Calculated properties

With rev-vdW-DF2, we obtain for the reaction TaBr5* + Al* → TaBr4* + AlBr* on Al-terminated Al3Ta(110) precovered with 17.2 Al per nm² (1.4 nm² cell) (remark: the saddle has no imaginary mode on a rigid slab) a tantalum-bromine distance in the activated complex (bond being broken) of 3.82 Å, a forming Br-Al bond distance at the TS of 3.30 Å, a q_Bader(ads) at the TS of -2.33 e and a ZPE(TS) − ZPE(reactant state) of 0.00 eV.